Calculated properties

a-InGaZnO$_4$ (cooling rate 270 K/ps), O atom (bonded to 2 Ga and 1 Zn; 2.70 Å from the defect) at an O vacancy holding one H (charge +1; as H on metal; the missing O was bonded to 2 In, 1 Ga and 1 Zn; nearest metals In at 2.0 Å, Zn at 2.2 Å, In at 2.8 Å, Ga at 3.3 Å and Ga at 3.5 Å) by LAK on r²SCAN geometries (remark: such values missed their lab check; a learned potential made the glass; includes a lasting rearrangement of the glass) → nuclear quadrupole coupling constant C_Q of ¹⁷O 4.92 MHz